DFT results

Within rigid-ion Morse (force field), ordered Ba0.5Sr0.5TiO3 (I4mm) ((001) plane strained biaxially by -1.2%) (remark: doubtful) is found to have a volume of 12 Å³/atom.